{"formula": "table salt", "sg": "#225", "case": "tensile axis ∥ [110], all other σij = 0", "xc": "r²SCAN", "remark": "past the first instability in r2SCAN", "deformation energy ΔE at 22.5% strain in tension [meV/atom]": 96.1, "deformation energy ΔE at 25% strain in tension [meV/atom]": 113.5, "deformation energy ΔE at 25.6% strain in tension [meV/atom]": 117.9, "deformation energy ΔE at 26.2% strain in tension [meV/atom]": 122.4, "deformation energy ΔE at 27.5% strain in tension [meV/atom]": 131.4, "deformation energy ΔE at 28.1% strain in tension [meV/atom]": 135.9}
{"formula": "wurtzite aluminum nitride", "case": "Ge_Al–Si_Al center, charge +1, spin 1/2, about Cs symmetry, nucleus: Al with 4 N at 1.88 to 1.90 Å, 3.16 Å from the atom with the most spin, mean of 2 alike", "xc": "HSE06", "remark": "this charge is never the stable one; the sign means little, as η is near 1", "²⁷Al CQ [MHz]": -2.26, "electric field gradient asymmetry parameter": 0.92}
{"formula": "amorphous form of In2O3", "case": "In atom (bonded to 6 O; 2.69 Å from the defect) at interstitial H (charge -1; as a hydroxyl; nearest metals In at 2.6 Å, In at 2.7 Å, In at 2.7 Å, In at 2.9 Å and In at 3.5 Å)", "xc": "LAK on r2SCAN geometries", "remark": "such values missed their lab check, which had only other elements; a learned potential made the glass; it may ionize in a larger cell; metals trap two of the electrons, and in HSE06 such forms are almost never as stable as charge +1; includes a lasting rearrangement of the glass", "¹¹⁵In C_Q [MHz]": 208}
{"formula": "Ge(100)-(2×1) with coadsorbed SH and H (one pair per dimer, all SH along one edge of the dimer row)", "case": "band of the torsion of SH bonded to Ge (one mode per cell) at the reacting site after the step S-H* + SiMe3(NMe2) → S-SiMe3* + HNMe2, cell covering 1.3 square nanometres", "xc": "PBEsol", "remark": "not checked against measurements; the product may have lower forms; rough, from few k-points", "integrated IR absorption intensity per cell, summed over both in-plane polarisations [km/mol]": 18}
{"formula": "gaseous MoCp(CO)3", "case": "name: tricarbonyl(cyclopentadienyl)molybdenum", "xc": "G0W0@ωB97X-D3(BJ)//ωB97X-D3(BJ)", "remark": "not checked against measurements", "electron binding energy of occupied level 19, numbered downward from the highest with degenerate levels taken together [eV]": 18.6, "electron binding energy of occupied level 20, numbered downward from the highest with degenerate levels taken together [eV]": 23.1, "electron binding energy of occupied level 21, numbered downward from the highest with degenerate levels taken together [eV]": 27.5, "electron binding energy of occupied level 22, numbered downward from the highest with degenerate levels taken together [eV]": 33.9}
{"formula": "Ti(N(CH3)2)4-then-SiH3CH3 thermal ALD process for TiSi on Si-terminated TiSi(210) (axes b < c < a)", "case": "doses: 10 Pa for 2 s then 100 Pa for 10 s, with 5 s purges", "xc": "a mean-field microkinetic model on optB88-vdW//rev-vdW-DF2 (worse than guessing on published processes)", "remark": "this model missed its lab check; growth from the precursor alone may be false; the model has no sink for the precursor's carbon, so any that stays limits growth; saturation is unsure, as dense layers rebuild the surface; no growth of TiSi, with solid C favoured; that may be false, as this functional puts deposition too far uphill", "net growth per cycle of silicon at a deposition temperature of 100 °C [atoms/nm²]": 0.00, "net growth per cycle of titanium at a deposition temperature of 100 °C [atoms/nm²]": 0.00, "net growth per cycle of silicon at a deposition temperature of 200 °C [atoms/nm²]": 0.00, "net growth per cycle of titanium at a deposition temperature of 200 °C [atoms/nm²]": 0.00}
{"formula": "monoclinic HfO2", "sg": "P21/c", "case": "Al on Hf's site next to W on Hf's site, charge -1, spin 1, about C1 symmetry, nucleus: W with 7 O at 2.04 to 2.20 Å, part of the defect and with the most spin", "xc": "HSE06", "∫(ρ↑ − ρ↓) dV over the atom's Voronoi cell [electrons]": 1.519, "integrated s spin density inside the atomic PAW sphere [electrons]": 0.070, "integrated p spin density inside the atomic PAW sphere [electrons]": 0.006, "d-orbital spin population in the atom's PAW sphere [electrons]": 1.442, "Nf↑ − Nf↓ in the atom's PAW sphere [electrons]": 0.001}
{"formula": "silicon carbodiimide nitride", "sg": "#41", "case": "Na_Si, μi = μi(pure element) for every species", "xc": "rev-vdW-DF2 with HSE06 band edges", "remark": "not converged with the cell's size; an unsure finite-size correction; not checked against measurements", "formation energy (EF = Eg/2) [eV]": 5.43, "most stable charge state with the Fermi level at midgap [e]": -3}
{"formula": "SiH2CH3 adsorbed at 1.8 C6H6 nm⁻² precoverage on the Si-terminated tetragonal MoSi2(112) surface", "case": "1.65 nm² of surface per periodic cell", "xc": "optB88-vdW//rev-vdW-DF2", "remark": "the same calculation in rev-vdW-DF2 missed its lab check on clean surfaces", "ΔEf (vs. CH4(g), SiH4(g), H2(g)) [eV]": -0.53}
{"formula": "amorphous InGaZnO_x (In/Ga/Zn molar ratio 2/1/3)", "case": "Zn atom (neighbours O at 1.88, 1.99, 2.00 and 2.03 Å; nearest metal Zn at 2.76 Å), defect-free quenched configuration #5", "xc": "r2SCAN ΔSCF", "remark": "not checked against measurements; a learned potential made the glass", "Zn 2p binding energy relative to the average for zinc in the defect-free film [eV]": -0.20}
{"formula": "diamond cubic silicon", "case": "Pt_Si–Te_Si center, charge +1, spin 1/2, about Cs symmetry, nucleus: Si with 4 Si at 2.35 to 2.37 Å, 5.97 Å from the atom with the most spin, mean of 2 alike", "xc": "HSE06", "∫(ρ↑ − ρ↓) dV over the atom's Voronoi cell [electrons]": 0.022, "integrated s spin density inside the atomic PAW sphere [electrons]": 0.002, "integrated p spin density inside the atomic PAW sphere [electrons]": 0.008, "d-orbital spin population in the atom's PAW sphere [electrons]": 0.001}
{"formula": "amorphous InGaZnO_x (In/Ga/Zn molar ratio 3/2/1)", "case": "O atom (bonded to 3 In and 1 Ga; 2.77 Å from the defect) at an O vacancy holding two H (charge 0; as two H on metals; the missing O was bonded to 3 In and 1 Ga; nearest metals In at 2.1 Å, Ga at 2.2 Å, In at 2.4 Å, In at 2.4 Å and Ga at 3.7 Å)", "xc": "r²SCAN", "remark": "not checked against measurements; a learned potential made the glass; with the core hole its sign may differ", "initial-state oxygen 1s core-electron binding energy minus its mean value in the film without defects [eV]": -0.06, "initial-state O 1s core-level binding energy shift relative to the same atom in the defect-free structure [eV]": 0.01}
{"formula": "elementary step *HCOOH → *COOH + *H on Ru(0001) in the presence of 1.9 adsorbed MeCp per nm²", "case": "1.59 nm² of surface per periodic cell", "xc": "optB88-vdW//rev-vdW-DF2", "remark": "the same calculation in rev-vdW-DF2 missed its lab check on clean surfaces' barriers", "barrier height from the adsorbed reactant to the transition state [eV]": 0.33, "activation barrier for the back reaction starting from separately adsorbed products [eV]": 1.19}
{"formula": "C-type yttria", "case": "Ge_Y–O_i center, defect charge +1, C1 point symmetry", "xc": "RPBE at r2SCAN's lattice", "O–O bond length at the defect [Å]": 1.485}
{"formula": "perovskite BaZrO3:Ga,F (1 Ga_Zr + 1 F_O per 8 f.u.)", "case": "most favorable arrangement found, P4 symmetry, no external stress", "xc": "HSE06 on r2SCAN+rVV10 geometries", "remark": "not checked against measurements", "calculated band-gap energy [eV]": 4.7}
{"formula": "the reaction CHCC* → CCC* + H* on Al/Cu-terminated η2-CuAl(001) (axes b < c < a)", "xc": "harmonic transition-state theory on RPBE//rev-vdW-DF2", "log10 kf(200 °C) in s⁻¹": -9.9, "log10 kf(300 °C) in s⁻¹": -5.8, "log10 kf(400 °C) in s⁻¹": -3.0, "log10 of the reverse rate coefficient in s⁻¹ per surface site at 300 °C, for unit coverages of the reacting species": 6.2}
{"formula": "α-cristobalite SiO2(101) with 4.9 single silanols per nm²", "case": "band of the Si-O stretch of OH bonded to Si (mixed with the motion of the slab's own bonds; 3 modes per cell) at the reacting site after the step O-H* + HfI4 → O-HfI3* + HI, 1.6 nm² cell", "xc": "rev-vdW-DF2", "remark": "not checked against measurements; the product may have lower forms", "IR intensity per cell with the field normal to the surface [km/mol]": 25}
{"formula": "2H-molybdenum diselenide", "case": "Li_i, best-case growth conditions for incorporation, μ_Li = -1.62 eV with the elemental standard state as zero", "xc": "r2SCAN+rVV10 with HSE06 band edges + a hydrogenic model with r2SCAN's band mass", "remark": "a lower state may be missing; not checked against measurements", "defect formation energy of the 0 charge state for EF at the valence band edge [eV]": 1.36}
{"formula": "Hf at the Mo(110)/TiN(001) coincidence interface", "case": "0.84 nm² of interface per solute atom, surface cell ratio 12:10, relative rotation 26.2°, residual TiN strain -1.9% / -4.1%", "xc": "r²SCAN", "remark": "not checked against measurements; an idealized interface, with no sites tried inside the TiN", "segregation energy at the most stable site, relative to a substitutional site in bulk Mo (negative = favorable segregation) [eV]": -0.55}
{"formula": "F-43m InSb containing 4.5×10²⁰ cm⁻³ of Ca_In defects (3.12% of In sites)", "case": "non-SOC calculation, ordered array of charge-neutral dopants, undoped r2SCAN+rVV10 cell parameters", "xc": "HSE06 on r2SCAN geometries", "remark": "this method missed its lab check", "Moss–Burstein shift from rigid-band doping of the pure host to the same hole concentration [eV]": 0.402, "optical effective mass of the undoped host at the same hole concentration in the rigid-band approximation [m0]": 0.370, "unscreened free-carrier plasma energy from rigid emptying of the undoped host's valence bands to the same hole concentration [eV]": 1.30}
{"formula": "amorphous In-Ga oxide (In:Ga = 1:5)", "case": "mean spectrum of 8 random O atoms, defect-free, quenched sample 8, 1 eV broadening, energy scale calibrated to ZnO's measured peak", "xc": "r2SCAN with half a core hole", "remark": "such values missed their lab check; a learned potential made the glass", "X-ray absorption onset E_onset at the O K edge (0.25 Mb criterion) [eV]": 532.70, "intensity-weighted mean energy of the O K-edge absorption (528–548 eV) [eV]": 539.24, "O K-edge NEXAFS peak position (1st of 2) [eV]": 535.4, "absorption peak position E_peak at the O K edge (peak 2 of 2) [eV]": 538.7}
{"formula": "wurtzite GaN", "sg": "P63mc", "case": "Ag on Ga's site, charge -2, atom: N with 3 Ga at 1.86 to 1.87 Å and 1 Ag at 2.26 Å, 2.3 Å from the defect", "xc": "HSE06 ΔSCF on r2SCAN geometries", "remark": "such values missed their lab check", "ΔBE(N 1s) vs. defect-free bulk [eV]": -1.78}
{"formula": "bare Mo(110) surface", "case": "band of the symmetric C-H stretch of CH3 bonded to In (one mode per cell) at the reacting site after the step InMe3 → InMe2* + Me*, cell covering 1.1 square nanometres", "xc": "PBEsol", "remark": "not checked against measurements; the product may have lower forms", "IR intensity per cell with the field normal to the surface [km/mol]": 5.4}
{"formula": "cubic diamond (carbon)", "case": "B_i, overall spin moment 0 μB when the defect charge is -1, 1 μB when it is -2, metastable arrangement when it is -1", "xc": "HISS", "remark": "the same atoms are lower as another defect", "mass-weighted structural difference ΔQ = (Σ mi ΔR_i²)^½ between charge states -1 and -2 [amu^½ Å]": 0.82, "largest atom displacement on changing charge state, -1/-2 [Å]": 0.11}